RPBE//rev-vdW-DF2 predicts that the reaction Ru(dmpd)2* → Ru(dmpd)* + dmpd* on Ru(0001) precovered with 5.0 O per nm² (1.59 nm² cell, dmpd: 2,4-dimethylpentadienyl) (remark: any barrier to entering the layer is left out; DFT didn't follow the whole path) has a transition-state energy referenced to the vapour-phase reactant of 2.33 eV.
rev-vdW-DF2 predicts that the elementary step HCOOH* → HCO* + OH* over Mo(110) at an (EtCp) precoverage of 2.3 per nm² (simulation cell of 1.75 nm² in the surface plane) (remark: this method missed its lab check on clean surfaces' barriers; any barrier to entering the layer is left out) has a transition-state energy referenced to the vapour-phase reactant of -1.12 eV.